ordered Ge0.125Si0.875 in R-3m by MS2 -> density of electronic states g(E) within roughly 0.4 eV on either side of the Fermi level 0.449 states/eV per atom
BaHg2 in Imma, Au substituting for Hg, 1 in 16 by HSEsol -> density of electronic states g(E) within roughly 0.4 eV on either side of the Fermi level 0.625 states/eV per atom